When the reaction OH* + AcOH → OAc* + H2O (AcOH = acetic acid) on a-SiO2 slab with 4.1 surface OH per nm² (cell footprint 1.45 nm², gas pressure set to 10 Pa) is calculated with transition-state theory on rev-vdW-DF2//r²SCAN+rVV10 (remark: this method missed its lab check on sticking probabilities; one patch of a glass that a learned potential made; the slab has a lower form), the Arrhenius activation energy Ea with the adsorbed state as initial state, T = 250 °C is 1.00 eV, the base-10 logarithm of the unimolecular rate constant from the adsorbed state in s⁻¹ at 250 °C is 2.6, the log10 of the reverse rate constant in s⁻¹ at 250 °C is 6.8 and the log10 γ (γ = reaction probability per collision) at 250 °C is -6.1.